Calculations on amorphous 48.2ZnO-20.5In₂O₃-31.3SnO₂ (mol%) with r²SCAN+rVV10 (remark: a learned potential made the glass) yield a specific heat capacity in the harmonic approximation at 100 K of 0.182 J/(g K), a specific heat capacity in the harmonic approximation at 150 K of 0.263 J/(g K), a specific heat capacity in the harmonic approximation at 200 K of 0.325 J/(g K), a specific heat capacity in the harmonic approximation at 250 K of 0.370 J/(g K), a specific heat capacity in the harmonic approximation at 300 K of 0.402 J/(g K) and a specific heat capacity in the harmonic approximation at 400 K of 0.441 J/(g K).